Computed values

r2SCAN meta-GGA predicts that an O vacancy with added 2 F near the interface of amorphous Al2O3 on amorphous InGaZnO4 (2.0 Å into the amorphous Al2O3 from interface 2) (remark: one site in one model; a lower structure may be missing; not checked against measurements) has an Eb (positive = bound) vs. 2 isolated interstitial F atoms 4.2 Å into a-Al2O3, EF at the VBM of a-InGaZnO4 of 1.60 eV, a binding energy (positive if bound) relative to 2 separate atoms of interstitial F 4.2 Å into the amorphous Al2O3, Fermi level at mid-gap of amorphous InGaZnO4 of 1.60 eV and an interstitial-F binding energy (positive if bound) relative to 2 separate F_i 4.2 Å into amorphous Al2O3, Fermi energy at the a-InGaZnO4 CBM of 1.60 eV.